{"compound": "Cu1 Mn1 O8 Pu2", "space_group": "#65", "method": "DFT-r2SCAN", "theoretical band gap Eg of the nonmetallic spin channel [eV]": 2.20}
{"compound": "O12 Pd1 Pu3 Rb2", "space_group": "#12", "method": "DFT-r2SCAN", "theoretical band gap Eg of the nonmetallic spin channel [eV]": 1.27}
{"compound": "K3Cu2RhCl9", "space_group": "P-3m1", "method": "DFT-r2SCAN", "theoretical band gap Eg of the nonmetallic spin channel [eV]": 1.07}
{"compound": "F6 K1 Pt1", "space_group": "#148", "method": "DFT-r2SCAN", "theoretical band gap Eg of the nonmetallic spin channel [eV]": 3.61}
{"compound": "Br3 H1 Sc2", "space_group": "#12", "method": "r2SCAN+rVV10", "theoretical band gap Eg of the nonmetallic spin channel [eV]": 1.18}
{"compound": "Ag2 Cr1 F9 Rb3", "space_group": "#164", "method": "r2SCAN+U", "theoretical band gap Eg of the nonmetallic spin channel [eV]": 3.35}
{"compound": "Cl1 F6 Pu2", "space_group": "#71", "method": "DFT-r2SCAN", "theoretical band gap Eg of the nonmetallic spin channel [eV]": 3.82}
{"compound": "F1 O5 V3", "space_group": "#4", "method": "r2SCAN+U", "theoretical band gap Eg of the nonmetallic spin channel [eV]": 2.92}
{"compound": "Ce2 K1 Se4", "space_group": "#74", "method": "r2SCAN+rVV10", "theoretical band gap Eg of the nonmetallic spin channel [eV]": 1.78}
{"compound": "Cr1 Mn3 Na3 Se8", "space_group": "#166", "method": "DFT-r2SCAN", "theoretical band gap Eg of the nonmetallic spin channel [eV]": 1.40}
{"compound": "Cu4 F7 Tl1", "space_group": "#71", "method": "r2SCAN+U", "theoretical band gap Eg of the nonmetallic spin channel [eV]": 3.21}
{"compound": "Br9 Cs3 Pu2 Rb1", "space_group": "#12", "method": "r2SCAN+U", "theoretical band gap Eg of the nonmetallic spin channel [eV]": 4.85}